Simulation summary

compound  space group  theory  theoretical width of the largest electronic gap close to E_F [eV]  theoretical gap between the highest occupied and lowest unoccupied levels [eV]
Ba3Sn2O7  Cmmm  r2SCAN  2.521  2.521